| compound | symmetry | system | theory | shortest Hf–Si bond length, q = 0 [angstrom] | Δr(Hf) from the lattice site, q = 0 [angstrom] |
|---|---|---|---|---|---|
| GeSi₃ | P-4m2, tetragonal | Hf(Ge), ordered alloy | DD-RSH-CAM | 2.59 | 0.09 |